DFT results

bixbyite In2O3 [Ia-3], Br on O's site, net spin 0 μB at charge +3 and 1 μB at charge +2 / r²SCAN (remark: one charge would lose its carrier to a band; such energies were too low in their lab check) / Eem^vert (e⁻ capture, initial q = +3): 0.42 eV
zinc-blende gallium arsenide [F-43m], iridium-for-gallium substitution (Ir(Ga)), total spin moment of 2 μB in the 0 charge state and 3 μB in the -1 charge state / DD-r²SCAN (remark: the spin is unsure; such values missed their lab check) / Eem^vert (e⁻ capture, initial q = 0): 0.37 eV / E_abs for electron photoemission to the conduction band from q = -1 (vertical): 0.63 eV / vertical optical emission energy, defect to valence band, charge -1 before capture: 0.71 eV / vertical photoionisation energy for hole release from charge state 0: 0.98 eV
hexagonal lanthanum oxide [P-3m1], antimony-for-lanthanum substitution (Sb(La)), M_tot = 1 μ_B at q = -1, M_tot = 0 μ_B at q = -2, metastable state at q = -1 / HISS (remark: one charge is never the lowest (negative U); the host also self-traps holes; such values missed their lab check) / vertical optical emission energy, defect to valence band, charge -2 before capture: 2.73 eV / vertical photoionisation energy for hole release from charge state -1: 4.93 eV
3C-silicon carbide [F-43m], silicon-on-carbon antisite (Si(C)), total spin moment of 1 μB in the +1 charge state and 0 μB in the 0 charge state / DD-r²SCAN (remark: such values missed their lab check) / Eem^vert (e⁻ capture, initial q = +1): 1.75 eV / E_abs for electron photoemission to the conduction band from q = 0 (vertical): 2.44 eV / vertical optical emission energy, defect to valence band, charge 0 before capture: 0.16 eV / vertical photoionisation energy for hole release from charge state +1: 0.85 eV
alpha-gallium nitride, zinc-for-gallium substitution neighboring an iron-for-gallium substitution (Zn(Ga)–Fe(Ga)), M_tot = 4 μ_B at q = 0, M_tot = 5 μ_B at q = -1, metastable state at q = 0 / DD-r²SCAN (remark: such values missed their lab check) / Eem^vert (e⁻ capture, initial q = 0): 2.42 eV / E_abs for electron photoemission to the conduction band from q = -1 (vertical): 3.22 eV / vertical optical emission energy, defect to valence band, charge -1 before capture: 0.47 eV / vertical photoionisation energy for hole release from charge state 0: 1.27 eV
m-hafnium oxide, interstitial hydrogen neighboring a sulfur-for-oxygen substitution (H(i)–S(O)), O sublattice position coordinated by 3 Hf atoms, mean separation 2.08 Å, total spin magnetization 1 μB (charge state 0), 0 μB (charge state -1) / DD-r²SCAN (remark: one charge is never the lowest (negative U); such values missed their lab check) / Eem^vert (e⁻ capture, initial q = 0): 1.37 eV / E_abs for electron photoemission to the conduction band from q = -1 (vertical): 4.90 eV
low quartz (silica), oxygen self-interstitial neighboring a phosphorus-for-silicon substitution (O(i)–P(Si)), M_tot = 1 μ_B at q = 0, M_tot = 0 μ_B at q = -1, metastable state at q = -1 / r²SCAN (remark: such energies were too low in their lab check) / Eem^vert (e⁻ capture, initial q = 0): 2.03 eV / E_abs for electron photoemission to the conduction band from q = -1 (vertical): 5.12 eV / vertical optical emission energy, defect to valence band, charge -1 before capture: 1.48 eV / vertical photoionisation energy for hole release from charge state 0: 4.58 eV
hexagonal germanium dioxide, boron-for-germanium substitution (B(Ge)), M_tot = 2 μ_B at q = +1, M_tot = 1 μ_B at q = 0, metastable state at q = 0 / HISS (remark: the same atoms are lower as another defect; such values missed their lab check) / Eem^vert (e⁻ capture, initial q = +1): 4.09 eV / vertical photoionisation energy for hole release from charge state +1: 2.82 eV
anatase (titanium dioxide), aluminum-for-titanium substitution (Al(Ti)), total spin moment of 2 μB in the +1 charge state and 1 μB in the 0 charge state / r²SCAN (remark: the same atoms are lower as another defect; one charge would lose its carrier to a band; such energies were too low in their lab check) / Eem^vert (e⁻ capture, initial q = +1): 1.67 eV
diamond cubic Si [Fd-3m], Ge on Si's site next to Pt on Si's site, net spin 0 μB at charge 0 and 1 μB at charge -1 / DD-r²SCAN (remark: the spin is unsure; the pair isn't bound at some charges; such values missed their lab check) / Eem^vert (e⁻ capture, initial q = 0): 0.12 eV / E_abs for electron photoemission to the conduction band from q = -1 (vertical): 0.38 eV / vertical optical emission energy, defect to valence band, charge -1 before capture: 0.77 eV / vertical photoionisation energy for hole release from charge state 0: 1.03 eV
m-zirconia, technetium-for-zirconium substitution (Tc(Zr)), total spin moment of 3 μB in the 0 charge state and 2 μB in the -1 charge state / DD-r²SCAN (remark: the host also self-traps holes; such values missed their lab check) / vertical optical emission energy, defect to valence band, charge -1 before capture: 3.49 eV / vertical photoionisation energy for hole release from charge state 0: 5.20 eV
alpha-alumina, oxygen-site vacancy neighboring a carbon-for-aluminum substitution (V(O)–C(Al)), total spin moment of 2 μB in the -1 charge state and 1 μB in the -2 charge state / HISS (remark: the same atoms are lower as another defect; it has rearranged away from the named sites; such values missed their lab check) / Eem^vert (e⁻ capture, initial q = -1): 2.23 eV / E_abs for electron photoemission to the conduction band from q = -2 (vertical): 6.03 eV / vertical optical emission energy, defect to valence band, charge -2 before capture: 3.42 eV / vertical photoionisation energy for hole release from charge state -1: 7.21 eV